DFT results

Task: estimate the PBEsol result for HfAg$_{5}$ (P4/mmm).
Answer: lowest zone-center optical phonon frequency (negative if imaginary) 57.98 cm⁻¹

Q: What does PET-OMat-S (machine-learned potential) give for LaRhGe (P4/nmm)?
A: The Voigt–Reuss–Hill shear modulus is 35.50 GPa, the Young's modulus E in the Hill approximation is 90.59 GPa, the C11 is 142.7 GPa, the C12 is 52.43 GPa, the C13 is 40.15 GPa and the C33 is 82.08 GPa.

Q: What does r2SCAN give for monoclinic RbK2NaBr4 (P2/m)?
A: The cell volume per atom is 35.2 Å³/atom.

Task: estimate the HSE06 result for Mo$_{2}$SnPb$_{3}$ (Fmm2).
Answer: longitudinal acoustic velocity (polycrystalline average) 4.358 km/s, v$_{t}$ (polycrystal) 2.614 km/s and elastic Debye temperature θ$_{D}$ 308.2 K